Ga2 Sr1 Te4 [#66] | r²SCAN + spin-orbit coupling (remark: The undoped crystal's own electrons and holes change the coefficient by 10 μV/K or more up to 10¹⁸ per cm³ at 600 K and up to 10¹⁹ at 900 K, and the second set's often at heavier doping and lower temperature too. Those values, of which some even have their sign reversed, hang on the gap, and on giving electrons and holes the same relaxation time. r2SCAN usually makes a gap too narrow. HSE06 gives these bands a gap of 0.85 eV) | undoped conductivity over relaxation time (300 K) 5.5e-05 ×10¹⁸ per Ω m s | undoped conductivity over relaxation time (600 K) 0.026 ×10¹⁸ per Ω m s | undoped conductivity over relaxation time (900 K) 0.26 ×10¹⁸ per Ω m s